Computed values

Within r2SCAN+rVV10 on r2SCAN geometries, the recoil ejection of SiF3 from the surface of pristine Si(100) in the p(2×2) buckled-dimer reconstruction after an uptake of 16.9 F atoms nm⁻² (SiF3 with 1 Si-Si bond to the surface given a translational kick straight out along the normal, its Si starting 0.67 Å under the highest atom, in a 1.18 nm² cell at 0 K) (remark: the same calculation in r2SCAN missed its lab check on differences between elements' cohesive energies) is found to have an unrelaxed binding energy of SiF3 (cost of removal as a neutral unit, all atoms fixed) of 3.26 eV.